Computed values

- V<sub>6</sub>CrGe (#200): v2-sregTM density of states N(E) averaged over approximately E<sub>F</sub> ± 0.4 eV 0.940 states/eV per atom
- BaPd2P (I41/amd): r2SCAN meta-GGA density of states N(E) averaged over approximately E<sub>F</sub> ± 0.4 eV 0.362 states/eV per atom
- IrRhCoAl3 (P4mm), Ag substituting for Ir, 1 in 4: BLYP density of states N(E) averaged over approximately E<sub>F</sub> ± 0.4 eV 0.364 states/eV per atom, degree of spin polarisation around E<sub>F</sub> 10.62 %, net magnetic moment of the simulation cell (spin only) 2.122 μ_B, largest single-site spin moment (m<sub>max</sub>) 0.550 μ_B
- Hf<sub>4</sub>Zr<sub>4</sub>C<sub>7</sub>N (#8): r2SCAN meta-GGA density of states N(E) averaged over approximately E<sub>F</sub> ± 0.4 eV 0.150 states/eV per atom
- Sc<sub>3</sub>FeSi<sub>3</sub> (#12): r2SCAN+SOC density of states N(E) averaged over approximately E<sub>F</sub> ± 0.4 eV 0.590 states/eV per atom
- Sc4Hf3ZrN8 (R-3m), neutral Sc vacancy (site 2 of 2), 32-atom cell: HSE06 hybrid DFT density of states N(E) averaged over approximately E<sub>F</sub> ± 0.4 eV 0.157 states/eV per atom
- In<sub>3</sub>Te (#166), neutral interstitial H, 28 atoms/cell: r2SCAN+rVV10+SOC density of states N(E) averaged over approximately E<sub>F</sub> ± 0.4 eV 0.375 states/eV per atom
- Hf2ZrNi (P4/mmm), Ta substituting for Hf, 1 in 16: r2SCAN+SOC density of states N(E) averaged over approximately E<sub>F</sub> ± 0.4 eV 0.926 states/eV per atom
- Sc<sub>2</sub>AgSi<sub>2</sub> (#127), neutral interstitial Xe, 30 atoms/cell: BLYP density of states N(E) averaged over approximately E<sub>F</sub> ± 0.4 eV 0.427 states/eV per atom
- Zr2O (P312), neutral O vacancy (site 3 of 5), 36-atom cell: r2SCAN+D3(BJ) density of states N(E) averaged over approximately E<sub>F</sub> ± 0.4 eV 0.441 states/eV per atom
- AlTaC<sub>2</sub> (#156), Ga incorporated on the Al sublattice, 1 out of 9: OFR2 density of states N(E) averaged over approximately E<sub>F</sub> ± 0.4 eV 0.128 states/eV per atom
- Sr<sub>2</sub>ZnGa<sub>4</sub>Al<sub>3</sub> (#115): optPBE-vdW density of states N(E) averaged over approximately E<sub>F</sub> ± 0.4 eV 0.264 states/eV per atom